Calculated properties

Compound & Symmetry & System & Functional & Remark & Substitution energy [eV] \\
\hline
Pd$_2$Ni & C2/m, no. 12 & gold substitutional on palladium ($\mathrm{Au_{Pd}}$) (12-fold site), 1 out of 24 & r2SCAN & - & 0.02 \\
fergusonite LuNbO$_4$ & C2/c, no. 15 & iron substitutional on niobium ($\mathrm{Fe_{Nb}}$), 1 out of 4 & r2SCAN & doubtful: it includes the strain energy of another functional's geometry & 7.55 \\
Ba$_3$ZrFe$_2$O$_9$ & P$\bar{3}$m1, no. 164 & potassium substitutional on barium ($\mathrm{K_{Ba}}$) (site 2 of 2), 1 out of 9 & r2SCAN+rVV10 & doubtful: the cells may differ in a second way, such as a distortion that only some of them made, so their differences needn't come from the stated change & 4.11 \\
La$_4$Ni$_3$Pb$_4$ & R3, no. 146 & potassium substitutional on lanthanum ($\mathrm{K_{La}}$) (7-fold site), 1 out of 12 & r2SCAN+SOC & doubtful: it includes the strain energy of another functional's geometry & 1.31 \\
tau-MnAl & P4/mmm, no. 123 & cobalt substitutional on manganese ($\mathrm{Co_{Mn}}$), 1 out of 16 & PET-OMat-S (machine-learned potential) & - & -0.12 \\
Fe$_7$Al & I4/mmm, no. 139 & zinc substitutional on aluminum ($\mathrm{Zn_{Al}}$), 1 out of 4 & r2SCAN & - & 0.89 \\
Ti10Ga3As3 & P-62m & Nb substituting for Ti (next to 2 As, 3 Ga and 10 Ti), 1 in 20 & HSE06 & - & 0.31 \\
SnGe$_5$SeTe$_5$ & P1, no. 1 & bismuth substitutional on germanium ($\mathrm{Bi_{Ge}}$) (site 4 of 5), 1 out of 10 & LDA & doubtful: it includes the strain energy of another functional's geometry & 0.41 \\
B4PAsSb2 & Pmm2 & Se substituting for As, 1 in 8 & revTPSS & doubtful: it includes the strain energy of another functional's geometry & 1.16 \\
Al$_2$WO$_6$ & P4$_2$/mnm, no. 136 & molybdenum substitutional on tungsten ($\mathrm{Mo_{W}}$), 1 out of 4 & WC & doubtful: it includes the strain energy of another functional's geometry & 1.15 \\
Y$_2$TaPt$_9$ & P4/mmm, no. 123 & zirconium substitutional on yttrium ($\mathrm{Zr_{Y}}$), 1 out of 4 & PBEsol & - & -0.16 \\
ordered Sc$_3$In$_{0.5}$Ga$_{0.5}$ & P4/mmm, no. 123 & niobium substitutional on scandium ($\mathrm{Nb_{Sc}}$) (next to 4 In and 8 Sc), 1 out of 24 & r2SCAN+SOC & doubtful: it includes the strain energy of another functional's geometry & 0.58 \\
Sc$_4$GeTe$_3$ & Cmmm, no. 65 & bromine substitutional on tellurium ($\mathrm{Br_{Te}}$) (site 2 of 2), 1 out of 12 & PET-MAD-S 1.6 (machine-learned potential) & - & 0.43 \\
YPt6Ga & P4/mmm & Sn substituting for Ga, 1 in 4 & r2SCAN+SOC & doubtful: it includes the strain energy of another functional's geometry & 0.31 \\
ordered Cd$_{0.25}$Hg$_{0.25}$Zn$_{0.5}$Te & Cm, no. 8 & bismuth substitutional on mercury ($\mathrm{Bi_{Hg}}$), 1 out of 4 & PBEsol & - & 1.27 \\
ordered WS$_{1.5}$Te$_{0.5}$ & - & tantalum substitutional on tungsten ($\mathrm{Ta_{W}}$) (next to 5 S and 1 Te) in a sheet, 1 out of 12 & HSE06 & doubtful: it includes the strain energy of another functional's geometry & -0.64 \\
La$_2$MoO$_6$ & I4$_1$/acd, no. 142 & cobalt substitutional on molybdenum ($\mathrm{Co_{Mo}}$), 1 out of 4 & BEEF-vdW & doubtful: it includes the strain energy of another functional's geometry & 7.70 \\
YScMn2CSi2 & Cm & Ni substituting for Mn (site 1 of 2), 1 in 8 & r2SCAN & - & -0.26 \\
Ti$_3$NSe & Cmcm, no. 63 & bromine substitutional on selenium ($\mathrm{Br_{Se}}$), 1 out of 6 & r2SCAN & - & 2.15 \\
RhCoCuAl$_3$ & C2, no. 5 & gold substitutional on rhodium ($\mathrm{Au_{Rh}}$), 1 out of 4 & r2SCAN & - & 1.91 \\
A15 Cr$_3$Si & - & manganese substitutional on chromium ($\mathrm{Mn_{Cr}}$), 1 out of 24 & PBEsol & - & 0.01 \\
Zr$_5$NiSb$_3$ & P6$_3$/mcm, no. 193 & tantalum substitutional on zirconium ($\mathrm{Ta_{Zr}}$) (8-fold site), 1 out of 20 & r2SCAN+SOC & doubtful: it includes the strain energy of another functional's geometry & 1.29 \\
GeO$_2$ & I$\bar{4}$, no. 82 & phosphorus substitutional on oxygen ($\mathrm{P_{O}}$) (site 2 of 2), 1 out of 24 & MACE-MPA-0 (machine-learned potential) & - & 4.43 \\
pilsenite (Bi$_4$Te$_3$) & R$\bar{3}$m, no. 166 & beryllium substitutional on bismuth ($\mathrm{Be_{Bi}}$) (3-fold site), 1 out of 16 & SCAN+rVV10 & doubtful: it includes the strain energy of another functional's geometry & 1.86 \\